First-principles data

1. HfZr4C5 [I4/mmm, no. 139], Zr_{Hf}⁰, 50-atom supercell: HSE density of states within about 0.4 eV of the Fermi level 0.097 states/eV per atom
2. HfV2MoO10 [Pmn21, no. 31], Nb_{V} (site 2 of 2), site fraction 1/4: r²SCAN lattice constant a 5.633 Å, lattice constant b 12.05 Å, lattice constant c 7.072 Å, mean distance from the doped site to its 4 nearest neighbours 1.827 Å, change in volume per atom 2.156 %
3. YbBi2O4Br [P4/mmm, no. 123], Bi_{Yb}⁰, 32-atom supercell: r²SCAN density of states within about 0.4 eV of the Fermi level 0.282 states/eV per atom
4. Nb8CN3 [P-3m1], neutral N vacancy (site 1 of 2), 48-atom cell: GGA-PBEsol density of states within about 0.4 eV of the Fermi level 0.512 states/eV per atom
5. Au4In4TeSe7 [Pm]: HSE mean distance from Te to its 3 nearest neighbours 2.738 Å, mean distance from Se to its 3 nearest neighbours 2.578 Å
6. In6Sn7 [R-3m, no. 166]: MACE-MPA-0 (machine-learned potential) volume 29.0 Å³/atom
7. BeZnS2 [Pna21, no. 33]: LDA mean electron effective mass 0.28 m_e
8. Cd5ZnS2Se4 [P31m], (10-10) surface, 12.6 Å film: GGA-PBEsol electron affinity 4.38 eV
9. Ni2CuIn2 [P-3m1, no. 164], (10-10) facet, 3.6 Å slab: GGA-PBEsol (remark: doubtful) density of states within about 0.2 eV of the Fermi level 0.877 states/eV per atom
10. Mn10Ge3Si3 [P-62m, no. 189], V_{Mn}⁰ (next to 3 Ge, 10 Mn and 2 Si), 32-atom supercell: r²SCAN mean outward shift of the defect site's first shell of neighbours -0.009 Å, largest shift of a host atom 0.165 Å
11. BaCa2LaNi [P4/mmm], neutral Ba vacancy, 30-atom cell: r2SCAN+rVV10 density of states within about 0.4 eV of the Fermi level 0.910 states/eV per atom
12. Cu2HgSnTe4 [I-42m], Mo substituting for Cu, 1 in 8: MACE-MPA-0 (machine-learned potential) substitution energy 2.05 eV
13. RhCoNiAl3 [P4mm], (110) surface, 8.2 Å film: GGA-PBEsol net magnetic moment 0.02 μB/atom
14. L12 FePd3 [Pm-3m]: GAM calculated band gap 0.00 eV; vs experimental value: band gap 0 eV (a metal, no gap)
15. InGa3Al4Sb8 [C2]: GGA-PBEsol mean electron effective mass 0.06 m_e
16. Si2Se [Cmcm, no. 63], free-standing 2D crystal, 2-layer slab: HSEsol electron affinity 4.56 eV
17. RbNaIrF6 [P312], neutral Li interstitial, 27-atom cell: r²SCAN net spin moment of the cell 2 μB, largest spin moment on one atom 0.404 μB
18. CaY8 [I4/mmm, no. 139], (110) facet, 15.0 Å slab: r²SCAN density of states within about 0.2 eV of the Fermi level 2.095 states/eV per atom
19. MgZnS2 [P3m1, no. 156], (11-20) facet, 5.8 Å slab: GW (G0W0@r2SCAN) calculated band gap 5.47 eV
20. V5Cr3 [P4/mmm], (110) surface, 8.2 Å film: r²SCAN density of states within about 0.2 eV of the Fermi level 1.025 states/eV per atom
21. cadmium chloride (CdCl2) [R-3m, no. 166], free-standing 2D crystal, 5-layer slab: HSE06@PBE electron affinity 3.97 eV
22. CsKIn2I4 [P2/m, no. 10]: HSE lattice constant a 8.921 Å, lattice constant b 5.148 Å, lattice constant c 8.941 Å
23. ZrPd2P2 [P-3m1, no. 164], C_{i}⁰, 30-atom supercell: vdW-DF2 density of states within about 0.4 eV of the Fermi level 0.531 states/eV per atom
24. BaSrAl2 [Cmcm, no. 63], (110) facet, 8.8 Å slab: MACE-MPA-0 (machine-learned potential) surface energy 0.49 J/m2
25. Fe2SiGe [P21]: r2SCAN+rVV10 net magnetic moment 0.60 μB/atom; vs experimental value: FeSi0.5Ge0.5 (alloy, cubic FeSi type, P213): saturation moment per atom 0.1 μB (polycrystal, 5 K, spontaneous moment, SQUID magnetometry)
26. VRhSb [F-43m, no. 216], (110) facet, 6.4 Å slab: r²SCAN surface energy 1.32 J/m2
27. Ti6Sn2O [P-3m1], neutral Ti vacancy, 27-atom cell: r²SCAN mean outward shift of the defect site's first shell of neighbours 0.104 Å, largest shift of a host atom 0.104 Å
28. CuHg2AlTe3Se [Pc, no. 7]: r²SCAN mean distance from Te to its 4 nearest neighbours 2.725 Å, mean distance from Se to its 4 nearest neighbours 2.580 Å
29. ZnGa2SnN4 [I-4, no. 82], Sn_{Zn}⁰, 40-site supercell, all Δμ = 0 relative to the elemental phases: HSE (remark: doubtful: it includes the strain energy of another functional's geometry) formation energy 3.67 eV
30. SnZnO2 [P-1, no. 2], V_{Zn}⁰ (site 1 of 2), 32-site supercell, all Δμ = 0 relative to the elemental phases: PET-OMAD-S (machine-learned potential) formation energy 2.13 eV
31. Pb2SnS3 [Pmmn, no. 59], (100) facet, 12.4 Å slab: HSEsol electron affinity 3.49 eV
32. MgPd3P [P21/m, no. 11]: GGA-PBEsol bulk modulus 128 GPa